DFT results

crystal & space group & system & method & remark & result \\
\hline
Si & Fd-3m & As interstitial at the interstitial-type Frank partial dislocation, Burgers vector 1/3⟨111⟩, line along ⟨110⟩, fault plane (111), core structure: 5/7 ring, with every atom fourfold, one defect per 15.4 Å of line & r²SCAN & this method missed its lab check & binding energy to the dislocation (positive = attractive) at a Fermi level 0.16 eV above the VBM 2.93 eV; binding energy to the dislocation (positive = attractive) at a Fermi level 0.42 eV above the VBM 2.67 eV \\
hydroxylated β-Ga2O3(010) (5.8 terminal OH/nm², 5.8 bridging OH/nm²) & - & surface O atom (bonded to Ga, and to Hf of the adsorbate; 0.1 Å below the adsorbate-free surface's top heavy atom) beside reacted HfCp(NMe2)3 (turned into C11H25HfN3 (with H2 from the slab, on O)), surface coverage 0.73 nm⁻² & r2SCAN+rVV10 & other products may be lower & d(O–Ga) 1.86 angstrom; interatomic distance of the O-Hf bond (substrate to adsorbate) 1.94 angstrom \\
excess Pt atom in non-crystalline TiB2 & - & largest interstitial voids as initial sites, relaxed, arithmetic mean over sites & PBEsol on r2SCAN geometries & the same calculation in r2SCAN missed its lab check; a learned potential made the glass; the glass settled further at some sites; single hops understate the barrier to diffusion & lowest hopping barrier (single jump) 2.13 eV \\
a-In-Ga-O (cation ratio In:Ga = 3:1) & - & O atom (bonded to 3 In and 1 Ga; 2.66 Å from the defect) at interstitial H (charge +1; as a hydroxyl; nearest metals Ga at 2.2 Å, In at 2.6 Å, In at 2.6 Å, In at 2.7 Å and In at 2.7 Å) & LAK on r2SCAN geometries & such values missed their lab check; a learned potential made the glass & ¹⁷O quadrupolar coupling constant C_Q 2.63 MHz \\
zinc-blende GaAs & F-43m & Ga on As's site next to Zn on Ga's site, in its lowest form at each charge & DD-r2SCAN & - & charge-state -1 relaxation volume, Fermi level pinned to the valence band edge 6.4 Å^3; charge-state -1 relaxation volume, Fermi level pinned to the conduction band edge -11.8 Å^3; strain derivative of the defect formation energy, dE_f/dε, for biaxial tension in the (001) plane, q = -1, E_F at the VBM -34 meV/%; rate of change of the formation energy with uniaxial-stress tensile strain along [110], q = -1, Fermi energy at the valence band edge, lowest value over orientations -49 meV/%; maximum strain derivative of the defect formation energy over orientations, uniaxial tension along [110], charge state -1, Fermi level at the VBM 15 meV/% \\
a-In-Ga-O (cation ratio In:Ga = 2:1) & - & Ga atom (with a share of the trapped electrons; neighbours O at 1.90, 1.97 and 1.97 Å; nearest metal In at 3.06 Å; 1.5 Å from the defect) at an O vacancy (charge 0; the missing O was bonded to 2 In and 1 Ga; nearest metals Ga at 1.5 Å, In at 1.9 Å, In at 2.4 Å, In at 3.2 Å and Ga at 3.3 Å) & r²SCAN & a learned potential made the glass & increase in s-electron count within the atomic sphere relative to the same atom without the defect 0.10 \\
hydroxyl-covered monoclinic ZrO2(001) with 7.5 bridged OH groups per nm² & - & band of the rock of CH3 bonded to Si (mixed with the antisymmetric Si-C stretch of CH3 bonded to Si; the 2nd highest in wavenumber of 3 such; 2 modes per cell) at the reacting site after the step O-H* + SiMe3(NMe2) → O-SiMe3* + HNMe2, 1.1 nm² surface cell & GGA-PBEsol & not checked against measurements; the product may have lower forms; rough, from few k-points & per-cell infrared absorption intensity summed over x and y in the surface plane 120 km/mol \\
the aqueous reaction Br2 + Cd(OH)(TeH)(H2O)2 → TeHBr + CdBr(OH)(H2O)2 & - & undissociated molecules at 1 mol/L in pure water, no explicit solvent & ωB97M-V/SMD//B3LYP-D4 & checked against only a few measurements & Gibbs free energy of reaction at 25 °C -153.3 kJ/mol; reaction energy (electronic, no ZPE or thermal corrections) -152.8 kJ/mol \\